DFT results

* In-Ga-Zn oxide (amorphous, 4:1:1 metal atomic ratio), metal with a share of the trapped electrons at an O vacancy holding one H (charge -1; with two electrons trapped on metals): HSE06 ΔSCF on r2SCAN geometries (remark: not checked against measurements; a learned potential made the glass; some sites may ionize in a larger cell; some sites aren't minima in HSE06; some sites include a lasting rearrangement of the glass; most sites are probably less stable than at charge +1) 1-sigma scatter of the Ga 2p core-electron binding energy shift (ΔCEBE) across 4 sites where the atom concerned is gallium 0.27 eV
* pristine Cu2O(111) surface, reaction Cu* + AlCl3(g) → [1 Al in Cu's place, with 2 Cl adsorbed]* + CuCl(g) at a top Cu atom (originally bonded to 1 O), 1.24 nm² surface cell: RPBE//r2SCAN+rVV10 (remark: not checked against measurements; a state may be metastable) ΔE_conv -0.59 eV
* O vacancy near the interface of amorphous HfO2 on monolayer MoS2, depth in a-HfO2 = 1.1 Å, relative to interface 1: HSE06+D3(BJ) (remark: one site in one model; one charge is only metastable; the defect moves or rebonds away from this site; a lower structure may be missing; this method missed its lab check) E_t − E_V (+2/0, ML MoS2) 3.26 eV
* a free-standing (010) film of 8 cation layers cut from antipolar orthorhombic (Pbca) HfO2, indexed on a 10.0 × 5.2 × 5.0 Å cell, bare: r2SCAN+rVV10 (remark: not checked against measurements) tensile (+) or compressive (−) surface stress along the cell's 5.04 Å axis -2.25 N/m, surface stress perpendicular to the 5.04 Å cell edge (tensile positive) -4.48 N/m, shear surface stress along the 5.04 Å cell edge (absolute value) 0.00 N/m